Calculated properties

Within PBEsol, a nanosheet of Ga1 Sb1 Se2 Te1 (remark: doubtful) is found to have an EA of 4.37 eV.
the (11-20) Al2 As1 In1 P2 surface (P3m1, trigonal) (8.0 Å film) was studied in HSE06@PBE, where its EA equals 3.90 eV.
In substituting for Cd in PbCdI4 (P3m1) (1 in 4) was studied in HSE06 (remark: doubtful), where its total magnetic moment per cell equals 0.500 Bohr magnetons and its maximum local spin moment equals 0.167 Bohr magnetons.
Within PBE, a neutral vacant platinum site in Pt1 W1 (P4/mmm, tetragonal) (32-atom cell) is found to have a density of states within about 0.4 eV of the Fermi energy of 0.734 states/eV per atom.
Gallium substituting for aluminum in Al1 Au2 Mg1 (P6_3/mmc, hexagonal) (1 in 8) was studied in PET-OMAD-S (machine-learned potential), where its substitution energy equals 0.31 eV.
A nanosheet of Bi1 Ge1 Sb1 Te4 (R3m, rhombohedral) (1 layer) was studied in MACE-MPA-0 (machine-learned potential) (remark: doubtful: it includes the strain energy of another functional's geometry), where its heat of formation equals -0.17 eV atom⁻¹.
Cd2 Cu1 S4 Sc1 (I-42m, tetragonal) was studied in PBE, where its hole effective mass (harmonic mean over directions) equals 2.082 m₀.
ordered In0.75Ga0.25Se0.5S0.5 (Pm, monoclinic) was studied in LDA (remark: doubtful: it includes the strain energy of another functional's geometry), where its mixing enthalpy with respect to Pm In3GaSe4 and Pm In3GaS4 equals 5.998 meV atom⁻¹.
Within MS2, a nanosheet of C3 Ge2 Pb1 (under +1.2% of biaxial strain in its plane) is found to have a density of states within about 0.4 eV of the Fermi energy of 0.164 states/eV per atom.
Within HSE06@PBE, a (11-20)-oriented film of ordered Cd0.5Zn0.5O (about 8 Å thick (on the ordered crystal's own axes), with Mg for the outermost Cd) is found to have an ionisation energy of 6.99 eV.
When Si (Fd-3m) is measured, the band gap is 1.14 eV (undoped). the (001) Si surface (5.4 Å film, hydrogen-capped) was studied in HSE06, where its calculated VBM–CBM gap equals 2.76 eV.
the (100) Hf1 Pt1 Si2 surface (Pmn2_1, orthorhombic) (8.2 Å film) was studied in PBEsol, where its calculated VBM–CBM gap equals 0.00 eV.
Carbon substituting for nitrogen (next to 4 Sc and 2 Y) in N3 Sc2 Y1 (Cmcm, orthorhombic) (4.17% C) was studied in optB88-vdW, where its calculated occupied-unoccupied gap equals 0.000 eV.
A neutral Si vacancy (site 1 of 2) in YSi2TaO8 (I-4m2) (36-atom cell, from the pure elements) was studied in PET-OMat-S (machine-learned potential), where its energy of formation equals 10.80 eV.
Within PBE, the (100) As4 La1 Sr2 Ta1 surface (C2/m, monoclinic) (21.4 Å film) is found to have an E_vac − EF of 1.79 eV.
the (111) L12 Fe3Pt surface (4.2 Å film) was studied in PBE (remark: doubtful: it includes the strain energy of another functional's geometry), where its specific surface energy equals 1.86 J m-2.
the (110) Cd1 Te1 surface (7.0 Å film) was studied in PET-OMAD-S (machine-learned potential), where its specific surface energy equals 0.28 J m-2.
Within PBE+D3(BJ), a nanosheet of Se4 Sn1 Ti1 (C2/m, monoclinic) (2 layers) is found to have a cleaving energy of 0.41 J m-2.
Within PBEsol, the (100) ordered AlP0.4As0.6 surface (I-4m2, tetragonal) (7.9 Å film) is found to have an EA of 4.40 eV.
Within r2SCAN+rVV10, C1 N2 Nb1 Ta2 (Amm2, orthorhombic) is found to have a density of states within about 0.2 eV of the Fermi energy of 0.215 states/eV per atom.
Hf2 Se6 Zr1 (C2/m, monoclinic) was studied in PBE+D3(BJ), where its calculated Eg^dir equals 0.449 eV.
Within MACE-MPA-0 (machine-learned potential), ordered Al0.125In0.25Ga0.625As (Cm, monoclinic) is found to have a heat of formation of -0.32 eV atom⁻¹.
As measured, GaP (F-43m) has an ionisation energy of 5.83 eV (photothreshold). Within LDA, the (10-10) wurtzite GaP surface (P6_3mc, hexagonal) (13.2 Å film) is found to have an ionisation energy of 5.34 eV.
the (110) c-BP surface (9.6 Å film) was studied in r2SCAN+D3(BJ), where its ionisation energy equals 5.78 eV.